Simulation summary

At the DFT-PBEsol level, Sc<sub>2</sub>InAlN<sub>4</sub> in #10 (+3.6% shear strain between [100] and [010]) shows a hole mass (harmonic mean over directions) of 0.627 m_e, an energy relative to the unstrained cell of 5.835 meV/atom and a shear stress of 4.768 GPa. According to DFT-PBE, W<sub>3</sub>MoTe<sub>8</sub> in #44 (remark: doubtful) has a mean electron mass of 0.45 m_e.